* Pd$_{5}$HgSe (P4/mmm): r2SCAN plasma frequency ω$_{p}$ 2.97 eV, rms electron group velocity at E$_{F}$ 4.06 ×10⁵ m/s, ρλ 26.9 ×10⁻¹⁶ Ω m², min. plasma freq. 2.83 eV, maximum Drude plasma frequency 3.22 eV, ρ$_{0λ}$ along the best axis 26.9 ×10⁻¹⁶ Ω m²
* VMoRh6 (P-6m2): r2SCAN plasma frequency ω$_{p}$ 4.74 eV, rms electron group velocity at E$_{F}$ 4.38 ×10⁵ m/s, ρλ 10.5 ×10⁻¹⁶ Ω m², min. plasma freq. 4.72 eV, maximum Drude plasma frequency 4.80 eV, ρ$_{0λ}$ along the best axis 9.59 ×10⁻¹⁶ Ω m²
* Y2Fe4Co13 (R3m): r2SCAN plasma frequency ω$_{p}$ 3.64 eV, rms electron group velocity at E$_{F}$ 2.95 ×10⁵ m/s, ρλ 17.3 ×10⁻¹⁶ Ω m², min. plasma freq. 3.58 eV, maximum Drude plasma frequency 3.77 eV, ρ$_{0λ}$ along the best axis 17.2 ×10⁻¹⁶ Ω m²
* Sr$_{2}$Ga$_{5}$Sn (Cmcm): r2SCAN plasma frequency ω$_{p}$ 2.98 eV, rms electron group velocity at E$_{F}$ 5.17 ×10⁵ m/s, ρλ 31.5 ×10⁻¹⁶ Ω m², min. plasma freq. 2.54 eV, maximum Drude plasma frequency 3.70 eV, ρ$_{0λ}$ along the best axis 22.0 ×10⁻¹⁶ Ω m²